{"formula": "alpha-copper gallium oxide", "xc": "DFT-PBEsol", "remark": "doubtful", "lattice thermal conductivity in the c direction at 300 K [W/m·K]": 41.29}
{"formula": "2H-LiNbS2", "sg": "P63/mmc", "case": "-1.5% uniaxial strain along [0001]", "xc": "DFT-PBEsol", "remark": "doubtful", "lattice thermal conductivity in the c direction at 300 K [W/m·K]": 5.081}
{"formula": "tetragonal GaAl2N3", "sg": "I4/mmm", "xc": "DFT-PBEsol", "remark": "doubtful", "lattice thermal conductivity in the c direction at 300 K [W/m·K]": 19.39}